CaYSe2F (P4/nmm)
functional: r²SCAN
CBM effective mass: 0.36 m_0

AgNa3Se6Zr2 (No. 12)
functional: r²SCAN
CBM effective mass: 0.88 m_0

Bi2INdO4 (No. 123)
functional: r²SCAN
CBM effective mass: 0.24 m_0

AsBa2MgP (No. 36)
functional: r²SCAN+rVV10
CBM effective mass: 0.47 m_0

Cl3CsLi2 (No. 60)
functional: r²SCAN+rVV10
CBM effective mass: 0.43 m_0

CdS3Zn2 (No. 9)
functional: r²SCAN
CBM effective mass: 0.19 m_0

TlTiVCl6 (C2/c)
functional: r²SCAN+U+rVV10
CBM effective mass: 18.00 m_0

GeO6Ta2 (No. 9)
functional: r²SCAN
CBM effective mass: 2.50 m_0

Cl6Na2PbSr (No. 146)
functional: r²SCAN+rVV10
CBM effective mass: 1.30 m_0

Tl2CaNb2O7 (C2/m)
functional: r²SCAN+rVV10
CBM effective mass: 0.61 m_0

Cl9Mn2Rb3Sn (No. 164)
functional: r²SCAN+U+rVV10
CBM effective mass: 0.88 m_0

Cl6CsFeMn (No. 149)
functional: r²SCAN+U+rVV10
CBM effective mass: 31.00 m_0

C9H8F7NSi (No. 2)
functional: r²SCAN+rVV10
CBM effective mass: 8.10 m_0

BaFeN3 (Pmc21)
functional: r²SCAN
CBM effective mass: 1.50 m_0

K2Ba(NO2)4 (C2/m)
functional: r²SCAN
CBM effective mass: 30.00 m_0

Cs4Zn2PbGe (Amm2)
functional: r²SCAN
CBM effective mass: 0.36 m_0

Br2Cs2F4Os (No. 69)
functional: r²SCAN+rVV10
CBM effective mass: 11.00 m_0

AgNa4O8Tl3 (No. 12)
functional: r²SCAN
CBM effective mass: 2.00 m_0

CdF7NaZn2 (No. 74)
functional: r²SCAN
CBM effective mass: 0.51 m_0

CrI5Rb2 (No. 8)
functional: r²SCAN+U+rVV10
CBM effective mass: 4.20 m_0

PdF2 (Pa-3)
functional: r²SCAN
CBM effective mass: 3.00 m_0

Cl4NaNbO (No. 5)
functional: r²SCAN+rVV10
CBM effective mass: 2.00 m_0

Cl6FrOs (No. 15)
functional: r²SCAN+rVV10
CBM effective mass: 5.20 m_0

C9H20O4S2 (No. 2)
functional: r²SCAN+rVV10
CBM effective mass: 1.00 m_0

Fr3O6RbTe2 (No. 164)
functional: r²SCAN+rVV10
CBM effective mass: 1.50 m_0

ordered Cs0.5Li0.5BBr4 (No. 148)
functional: r²SCAN+rVV10
CBM effective mass: 1.60 m_0

AgCs2I3 (No. 62)
functional: r²SCAN+rVV10
CBM effective mass: 0.37 m_0

CaIrO6V (No. 15)
functional: r²SCAN
CBM effective mass: 5.90 m_0

Ca2Ge(PO4)2·2H2O (No. 2)
functional: r²SCAN
CBM effective mass: 1.90 m_0

C20H17NO (No. 2)
functional: r²SCAN+rVV10
CBM effective mass: 6.90 m_0

MgMnO12P3Ti (No. 9)
functional: r²SCAN+U
CBM effective mass: 2.30 m_0

cadmium germanium nitride (No. 33)
functional: r²SCAN
CBM effective mass: 0.16 m_0